Relaxed structures from a DFT study of Nb on Si's site at the 90° Shockley partial in Si (Fd-3m)

They can include metastable forms and reference structures, such as a clean host or a free molecule. Learned potentials proposed many of the starting structures, and made any amorphous part.

The defect in the dipole's cell (NbSi575, net moment 1 μB), relaxed in r2SCAN:
576
Lattice="18.8602 -18.9094 0.0129 21.0645 18.9094 -0.0214 0 0 15.3992" pbc="T T T"
Si 21.815 -15.347 0.013
Si 21.732 -12.989 0.01
Si 17.263 -12.228 0.007
Si 23.918 -12.155 0.011
Si 10.541 -9.875 0.011
Si 17.251 -9.859 0.008
Si 23.905 -9.811 0.01
Si 19.48 -9.063 0.01
Si 19.522 -6.702 0.013
Si 26.149 -6.684 0.007
Si 8.262 -5.881 0.006
Si 15.072 -5.906 0.005
Si 21.753 -5.904 0.013
Si 28.367 -5.922 0.028
Si 34.867 -3.726 0.026
Si 28.428 -3.579 0.044
Si 15.174 -3.538 0.006
Si 21.863 -3.547 0.017
Si 3.681 -2.752 0.012
Si 17.449 -2.764 0.01
Si 24.095 -2.744 0.018
Si 17.741 -0.413 0.019
Si 24.334 -0.392 0.018
Si 1.07 0.393 0.012
Si 19.981 0.393 0.006
Si 26.578 0.402 -0.002
Si 20.251 2.743 0.014
Si 26.941 2.744 0.022
Si 7.332 2.795 0
Si 13.738 2.891 0.019
Si 22.496 3.548 0.018
Si 15.949 3.597 0.011
Si 16.014 5.932 0.01
Si 22.609 5.906 0.01
Si 29.322 5.862 0.03
Si 31.582 6.629 -0.005
Si 18.226 6.698 0.006
Si 24.85 6.691 0.014
Si 18.256 9.041 0.004
Si 11.646 9.068 -0.01
Si 24.888 9.056 0.004
Si 13.853 9.82 0.016
Si 20.46 9.843 -0.002
Si 27.124 9.839 0.01
Si 20.432 12.197 -0.009
Si 27.104 12.213 -0.004
Si 16.063 12.871 0.009
Si 22.636 12.996 -0.01
Si 22.54 15.354 -0.018
Si 30.648 -2.861 0.131
Si 3.34 -0.394 0.071
Si 7.624 0.431 0.068
Si 29.244 3.479 0.062
Si 13.852 12.155 0.053
Si 13.347 0.608 0.267
Si 31.091 -0.587 0.544
Si 11.131 0.617 1.257
Si 33.359 -0.577 1.598
Si 11.725 -3.427 1.805
Si 10.57 2.869 1.76
Si 16.291 -16.165 1.914
Si 18.496 -15.357 1.927
Si 18.406 -12.999 1.929
Si 25.019 -12.954 1.922
Si 13.882 -12.274 1.926
Si 20.617 -12.203 1.932
Si 13.888 -9.878 1.923
Si 20.595 -9.846 1.932
Si 27.19 -9.811 1.91
Si 16.128 -9.074 1.936
Si 29.41 -9.09 1.928
Si 9.429 -9.042 1.939
Si 22.805 -9.042 1.936
Si 29.417 -6.769 1.939
Si 16.17 -6.696 1.941
Si 22.843 -6.691 1.937
Si 9.438 -6.637 1.927
Si 18.418 -5.915 1.941
Si 25.06 -5.904 1.931
Si 11.691 -5.828 1.867
Si 18.525 -3.551 1.947
Si 25.155 -3.553 1.938
Si 4.836 -3.527 1.941
Si 33.767 -2.872 1.899
Si 20.777 -2.756 1.943
Si 14.063 -2.706 1.912
Si 27.571 -0.413 1.93
Si 23.253 0.408 1.936
Si 37.663 0.384 1.856
Si 16.962 2.747 1.941
Si 4.065 2.765 1.928
Si 23.584 2.755 1.947
Si 32.715 3.349 1.898
Si 19.187 3.537 1.942
Si 6.217 3.612 1.903
Si 12.705 3.729 1.924
Si 32.707 5.774 1.904
Si 19.295 5.891 1.933
Si 25.963 5.899 1.943
Si 12.73 6.037 1.931
Si 14.946 6.732 1.933
Si 21.516 6.696 1.935
Si 8.338 6.774 1.863
Si 28.258 9.048 1.939
Si 14.958 9.06 1.939
Si 21.557 9.055 1.927
Si 17.166 9.815 1.937
Si 23.779 9.853 1.927
Si 17.148 12.148 1.944
Si 23.759 12.216 1.919
Si 19.324 12.982 1.917
Si 25.981 13.017 1.921
Si 19.226 15.334 1.905
Si 21.405 16.146 1.904
Si 21.052 18.499 1.896
Si 31.611 -6.008 2.007
Si 27.373 -2.774 1.964
Si 7.061 -2.702 1.953
Si 14.53 -0.377 2.014
Si 21.008 -0.401 1.951
Si 4.47 0.418 1.992
Si 16.75 0.393 1.97
Si 30.357 2.648 2
Si 25.863 3.532 1.962
Si 28.225 6.655 1.968
Si 31.608 -3.681 2.073
Si 6.785 -0.335 2.103
Si 29.787 0.338 2.266
Si 11.232 -0.341 3.466
Si 34.278 0.333 3.643
Si 9.458 3.687 3.696
Si 15.056 -13.02 3.848
Si 26.09 -9.066 3.843
Si 12.777 -9.04 3.842
Si 12.797 -6.639 3.823
Si 10.664 -2.65 3.754
Si 36.579 -0.421 3.759
Si 1.079 0.403 3.822
Si 26.512 0.378 3.837
Si 33.976 2.692 3.807
Si 13.678 2.781 3.832
Si 36.198 3.522 3.819
Si 9.443 6.012 3.766
Si 31.604 6.623 3.841
Si 20.425 12.19 3.842
Si 27.147 12.267 3.843
Si 16.032 12.954 3.848
Si 22.627 12.99 3.841
Si 22.526 15.347 3.83
Si 18.12 16.144 3.821
Si 19.627 -16.148 3.855
Si 21.815 -15.343 3.863
Si 21.723 -12.993 3.859
Si 17.28 -12.22 3.855
Si 23.917 -12.193 3.857
Si 10.547 -9.879 3.855
Si 17.261 -9.855 3.856
Si 23.889 -9.849 3.858
Si 19.488 -9.064 3.858
Si 19.528 -6.704 3.86
Si 26.101 -6.738 3.857
Si 28.316 -6.034 3.858
Si 15.06 -5.877 3.865
Si 21.754 -5.905 3.862
Si 8.327 -5.8 3.861
Si 28.342 -3.726 3.868
Si 21.862 -3.551 3.863
Si 34.829 -3.609 3.851
Si 15.134 -3.5 3.874
Si 8.314 -3.384 3.852
Si 3.659 -2.758 3.855
Si 17.43 -2.75 3.877
Si 24.089 -2.755 3.863
Si 3.318 -0.401 3.857
Si 17.712 -0.399 3.941
Si 24.294 -0.4 3.859
Si 13.431 0.422 3.908
Si 19.976 0.392 3.908
Si 20.257 2.743 3.87
Si 26.97 2.71 3.891
Si 7.284 2.897 3.856
Si 15.896 3.544 3.86
Si 22.5 3.55 3.871
Si 29.347 5.825 3.903
Si 15.99 5.895 3.857
Si 22.617 5.911 3.86
Si 18.208 6.669 3.859
Si 24.858 6.705 3.861
Si 11.638 6.773 3.853
Si 18.248 9.014 3.855
Si 11.64 9.093 3.86
Si 24.905 9.077 3.851
Si 13.861 9.81 3.869
Si 20.448 9.834 3.851
Si 27.144 9.878 3.854
Si 13.856 12.133 3.893
Si 30.481 -2.874 3.998
Si 29.309 3.422 3.96
Si 7.693 0.607 4.122
Si 29.921 -0.622 4.476
Si 9.899 0.609 5.123
Si 27.728 -0.601 5.561
Si 10.435 2.854 5.629
Si 11.715 -3.437 5.74
Si 33.454 -0.43 5.669
Si 37.697 0.395 5.688
Si 8.349 6.751 5.717
Si 19.23 15.341 5.747
Si 21.099 18.511 5.73
Si 16.287 -16.158 5.774
Si 18.495 -15.36 5.784
Si 18.405 -13.001 5.785
Si 25.013 -12.942 5.797
Si 13.938 -12.214 5.777
Si 20.614 -12.209 5.787
Si 20.588 -9.853 5.788
Si 13.916 -9.837 5.767
Si 27.194 -9.824 5.764
Si 9.433 -9.051 5.784
Si 16.153 -9.053 5.781
Si 22.797 -9.057 5.784
Si 29.401 -9.062 5.795
Si 16.189 -6.685 5.781
Si 22.828 -6.71 5.789
Si 29.407 -6.739 5.803
Si 9.439 -6.648 5.782
Si 31.616 -6.01 5.823
Si 18.436 -5.909 5.787
Si 25.039 -5.936 5.784
Si 11.687 -5.836 5.762
Si 18.547 -3.55 5.79
Si 25.109 -3.599 5.792
Si 4.819 -3.539 5.774
Si 27.319 -2.885 5.779
Si 20.8 -2.754 5.795
Si 33.723 -2.796 5.756
Si 7.029 -2.702 5.767
Si 14.025 -2.701 5.823
Si 21.075 -0.404 5.814
Si 4.297 0.409 5.816
Si 23.316 0.405 5.811
Si 16.945 2.743 5.792
Si 4.061 2.775 5.779
Si 23.594 2.756 5.794
Si 19.179 3.527 5.79
Si 25.864 3.537 5.794
Si 32.855 3.504 5.769
Si 6.22 3.632 5.8
Si 12.649 3.584 5.758
Si 12.696 5.931 5.766
Si 19.293 5.882 5.783
Si 25.966 5.904 5.785
Si 32.781 5.877 5.764
Si 14.913 6.683 5.78
Si 21.514 6.69 5.783
Si 28.221 6.678 5.795
Si 14.944 9.02 5.786
Si 21.556 9.05 5.774
Si 28.256 9.061 5.778
Si 17.15 9.805 5.768
Si 23.777 9.847 5.774
Si 17.135 12.148 5.755
Si 23.754 12.21 5.765
Si 19.316 12.984 5.76
Si 25.973 13.007 5.765
Si 21.412 16.15 5.753
Si 31.601 -3.688 5.862
Si 6.512 -0.369 5.88
Si 16.588 0.4 5.865
Si 30.63 2.684 5.86
Si 14.265 -0.338 5.956
Si 31.272 0.376 6.069
Si 9.807 -0.372 7.309
Si 34.841 -3.648 7.644
Si 10.412 -2.68 7.595
Si 36.729 -0.415 7.646
Si 26.817 0.345 7.598
Si 34.525 0.367 7.581
Si 9.454 3.68 7.589
Si 9.434 6.004 7.645
Si 19.618 -16.152 7.718
Si 21.81 -15.349 7.719
Si 15.065 -13.006 7.71
Si 21.727 -12.991 7.715
Si 17.286 -12.208 7.715
Si 23.914 -12.159 7.715
Si 10.552 -9.869 7.713
Si 17.264 -9.841 7.713
Si 23.899 -9.816 7.713
Si 12.788 -9.058 7.696
Si 19.491 -9.053 7.715
Si 26.108 -9.032 7.691
Si 12.821 -6.671 7.675
Si 19.533 -6.692 7.719
Si 26.14 -6.691 7.709
Si 8.263 -5.881 7.705
Si 15.079 -5.901 7.708
Si 21.764 -5.898 7.719
Si 28.353 -5.926 7.728
Si 28.41 -3.582 7.733
Si 8.187 -3.507 7.695
Si 15.179 -3.534 7.71
Si 21.879 -3.539 7.725
Si 17.457 -2.761 7.716
Si 3.68 -2.749 7.714
Si 24.119 -2.744 7.723
Si 17.755 -0.412 7.73
Si 24.488 -0.402 7.676
Si 1.053 0.394 7.733
Si 20.003 0.389 7.726
Si 20.257 2.74 7.716
Si 27.023 2.711 7.677
Si 34.006 2.697 7.7
Si 7.329 2.795 7.7
Si 13.734 2.892 7.72
Si 22.501 3.543 7.716
Si 29.325 3.462 7.71
Si 36.215 3.537 7.699
Si 15.944 3.6 7.712
Si 16.01 5.934 7.709
Si 22.612 5.902 7.708
Si 29.356 5.852 7.701
Si 31.612 6.637 7.694
Si 11.638 6.747 7.687
Si 18.223 6.696 7.701
Si 24.852 6.689 7.707
Si 18.256 9.038 7.691
Si 11.642 9.073 7.696
Si 24.89 9.055 7.7
Si 13.858 9.805 7.709
Si 20.457 9.848 7.695
Si 27.124 9.844 7.702
Si 13.853 12.13 7.722
Si 20.431 12.203 7.686
Si 27.104 12.216 7.692
Si 16.041 12.926 7.668
Si 22.635 13.002 7.689
Si 22.539 15.36 7.683
Si 18.126 16.132 7.666
Si 30.626 -2.87 7.82
Si 3.328 -0.393 7.781
Si 7.62 0.431 7.768
Si 13.341 0.609 7.968
Si 31.21 -0.624 8.211
Si 11.126 0.616 8.957
Si 33.363 -0.608 9.35
Si 11.724 -3.427 9.506
Si 10.568 2.869 9.461
Si 16.286 -16.174 9.649
Si 18.492 -15.359 9.646
Si 18.406 -13.001 9.641
Si 25.019 -12.952 9.625
Si 13.89 -12.267 9.636
Si 20.617 -12.201 9.64
Si 13.893 -9.872 9.629
Si 20.6 -9.843 9.638
Si 27.19 -9.807 9.614
Si 16.133 -9.069 9.64
Si 29.404 -9.075 9.636
Si 9.431 -9.041 9.637
Si 22.811 -9.035 9.641
Si 16.176 -6.691 9.645
Si 22.857 -6.682 9.644
Si 29.413 -6.749 9.647
Si 9.438 -6.636 9.626
Si 18.426 -5.909 9.645
Si 25.077 -5.89 9.639
Si 11.692 -5.827 9.568
Si 4.834 -3.528 9.642
Si 33.795 -2.902 9.576
Si 20.797 -2.751 9.649
Si 14.062 -2.706 9.612
Si 21.091 -0.402 9.647
Si 23.383 0.392 9.619
Si 37.641 0.371 9.642
Si 16.961 2.75 9.64
Si 23.615 2.747 9.628
Si 4.066 2.765 9.632
Si 32.738 3.363 9.634
Si 19.187 3.54 9.639
Si 25.894 3.509 9.614
Si 6.217 3.614 9.605
Si 12.703 3.729 9.624
Si 32.72 5.784 9.62
Si 19.294 5.894 9.629
Si 25.977 5.884 9.62
Si 12.729 6.037 9.632
Si 14.945 6.732 9.635
Si 21.516 6.697 9.629
Si 28.233 6.659 9.633
Si 8.337 6.777 9.566
Si 14.958 9.059 9.638
Si 21.556 9.056 9.622
Si 28.26 9.05 9.623
Si 17.165 9.816 9.613
Si 23.779 9.853 9.622
Si 17.146 12.149 9.591
Si 23.758 12.216 9.616
Si 19.322 12.984 9.61
Si 25.981 13.016 9.619
Si 19.224 15.335 9.596
Si 21.402 16.147 9.607
Si 21.038 18.499 9.631
Si 31.627 -6.054 9.681
Si 31.652 -3.747 9.71
Si 18.539 -3.545 9.652
Si 25.186 -3.536 9.651
Si 27.412 -2.757 9.67
Si 7.059 -2.702 9.652
Si 14.527 -0.376 9.713
Si 27.694 -0.408 9.653
Si 4.47 0.418 9.696
Si 16.746 0.396 9.668
Si 30.385 2.707 9.686
Si 6.785 -0.336 9.803
Si 29.912 0.394 9.816
Si 11.231 -0.342 11.165
Si 9.46 3.688 11.396
Si 12.773 -9.041 11.544
Si 26.114 -9.026 11.547
Si 12.796 -6.639 11.524
Si 34.881 -3.703 11.489
Si 10.662 -2.65 11.453
Si 36.439 -0.446 11.506
Si 1.088 0.402 11.537
Si 13.678 2.781 11.529
Si 36.131 3.457 11.541
Si 22.621 5.907 11.55
Si 9.445 6.013 11.466
Si 31.593 6.628 11.543
Si 24.865 6.695 11.544
Si 18.244 9.024 11.544
Si 24.906 9.069 11.542
Si 20.449 9.833 11.547
Si 27.146 9.871 11.546
Si 20.422 12.188 11.537
Si 27.147 12.261 11.54
Si 16.061 12.887 11.524
Si 22.625 12.987 11.539
Si 22.522 15.342 11.531
Si 18.132 16.144 11.522
Si 19.635 -16.148 11.564
Si 21.822 -15.336 11.567
Si 15.023 -13.07 11.558
Si 21.734 -12.983 11.562
Si 17.253 -12.245 11.562
Si 23.928 -12.175 11.56
Si 10.545 -9.876 11.558
Si 17.251 -9.873 11.56
Si 23.91 -9.825 11.561
Si 19.481 -9.07 11.562
Si 19.532 -6.706 11.563
Si 26.148 -6.685 11.565
Si 15.058 -5.877 11.565
Si 21.763 -5.899 11.566
Si 28.365 -5.931 11.574
Si 8.325 -5.802 11.559
Si 28.44 -3.592 11.596
Si 15.134 -3.499 11.573
Si 21.885 -3.542 11.57
Si 8.312 -3.386 11.55
Si 3.656 -2.762 11.557
Si 30.649 -2.831 11.625
Si 17.429 -2.749 11.573
Si 24.122 -2.738 11.573
Si 3.324 -0.403 11.563
Si 17.724 -0.399 11.627
Si 24.408 -0.389 11.585
Si 33.998 0.129 11.584
Si 13.428 0.423 11.604
Si 19.995 0.393 11.581
Si 26.67 0.401 11.594
Si 33.899 2.557 11.557
Si 20.266 2.744 11.56
Si 26.964 2.748 11.576
Si 7.287 2.897 11.556
Si 15.896 3.548 11.56
Si 22.513 3.544 11.551
Si 29.261 3.491 11.615
Si 15.99 5.899 11.559
Si 29.331 5.869 11.582
Si 18.207 6.676 11.553
Si 11.638 6.775 11.554
Si 11.642 9.095 11.558
Si 13.862 9.805 11.575
Si 13.868 12.127 11.586
Si 30.901 -0.494 11.723
Si 7.698 0.607 11.82
Si 9.902 0.609 12.823
Si 10.438 2.853 13.328
Si 11.714 -3.437 13.438
Si 37.666 0.356 13.376
Si 8.36 6.767 13.415
Si 21.085 18.502 13.429
Si 16.275 -16.192 13.472
Si 18.482 -15.37 13.483
Si 18.4 -13.009 13.484
Si 25.024 -12.931 13.496
Si 13.88 -12.271 13.477
Si 20.612 -12.206 13.486
Si 13.889 -9.877 13.466
Si 20.595 -9.846 13.487
Si 27.212 -9.803 13.462
Si 16.13 -9.078 13.48
Si 9.426 -9.049 13.484
Si 22.809 -9.038 13.483
Si 29.422 -9.033 13.491
Si 16.176 -6.703 13.478
Si 22.853 -6.684 13.49
Si 29.445 -6.696 13.502
Si 9.435 -6.647 13.481
Si 31.669 -5.971 13.527
Si 18.424 -5.919 13.484
Si 25.073 -5.885 13.488
Si 11.684 -5.836 13.461
Si 18.539 -3.557 13.484
Si 4.82 -3.546 13.473
Si 25.179 -3.532 13.5
Si 33.96 -2.898 13.458
Si 20.792 -2.755 13.488
Si 27.41 -2.761 13.515
Si 7.029 -2.705 13.467
Si 14.023 -2.7 13.52
Si 21.066 -0.404 13.494
Si 27.735 -0.42 13.546
Si 4.312 0.412 13.513
Si 23.301 0.41 13.485
Si 16.949 2.743 13.488
Si 4.073 2.779 13.478
Si 23.583 2.761 13.489
Si 32.721 3.385 13.472
Si 19.183 3.532 13.482
Si 6.23 3.64 13.499
Si 12.652 3.582 13.456
Si 25.847 3.551 13.492
Si 32.705 5.796 13.469
Si 12.699 5.928 13.463
Si 19.293 5.889 13.479
Si 25.955 5.913 13.483
Si 14.914 6.687 13.485
Si 21.518 6.688 13.476
Si 28.211 6.682 13.499
Si 14.944 9.025 13.495
Si 21.556 9.047 13.471
Si 28.25 9.063 13.48
Si 17.155 9.795 13.473
Si 23.779 9.839 13.47
Si 17.143 12.132 13.464
Si 23.753 12.203 13.462
Si 19.32 12.975 13.463
Si 25.973 13 13.464
Si 19.224 15.328 13.451
Si 21.406 16.143 13.456
Si 31.692 -3.625 13.565
Nb 32.54 -0.86 13.573
Si 6.521 -0.371 13.579
Si 14.265 -0.338 13.65
Si 16.589 0.401 13.551
Si 30.389 2.666 13.552
Si 30.009 0.323 13.817
Si 9.811 -0.372 15.009
Si 34.38 0.248 15.088
Si 10.412 -2.68 15.295
Si 36.639 -0.434 15.306
Si 9.458 3.68 15.287
Si 9.438 6.004 15.341
Si 19.626 -16.154 15.406
Si 15.036 -13.042 15.4
Si 12.778 -9.067 15.392
Si 26.114 -9.025 15.387
Si 12.816 -6.678 15.371
Si 8.188 -3.507 15.394
Si 33.951 2.603 15.361
Si 36.164 3.494 15.374
Si 11.642 6.744 15.382
Si 18.127 16.125 15.376
